compound  symmetry  case  method  remark  result  measured
CdZnS2  P3m1  neutral Li in an interstitial position, 36-atom simulation cell, with respect to the elemental phases  DFT (PBEsol)  doubtful  formation energy 0.1 eV  -
Sn2SSe  Amm2  ultrathin sheet, 2-layer stack  DFT-LDA  -  cleavage energy 0.6 J/m2  -
TiN  -  (110)-oriented surface, slab thickness = 10.3 Å  DFT-LDA  -  work function 3.5 eV  TiN (Fm-3m): work function = 3.74 eV (approximate value)
Zr2Ti2VN5  Imm2  -  DFT (PBEsol)  -  density of states within about 0.2 eV of the Fermi level 0.515 states/eV per atom; spin polarisation near the Fermi level 7.22 %; largest spin moment on one atom 0.328 μB  -
Ge3C  Cm  Sb-on-Ge substitution (site 1 of 12), on 1 of 36 sublattice sites  DFT (PBEsol)  doubtful: it relaxed to a cell whose proportions differ from the given one's by over 8%  density of states within about 0.4 eV of the Fermi level 0.165 states/eV per atom  -
Zr  -  (0001) film, about 13 Å thick, with Ti for the outermost Zr  DFT (PBEsol)  -  mean distance to the nearest neighbour 2.941 Å; height between the outermost atoms 9.692 Å; distance from a replaced site to the nearest atom of the rest of the film 2.881 Å  -
Cs2TeSe2  Cmc21  -  PW91  -  hole mass (harmonic mean over directions) 1.517 m_e  -
GeSb2Se2Te2  -  ultrathin sheet  RPBE  doubtful  ionization energy 5.7 eV  -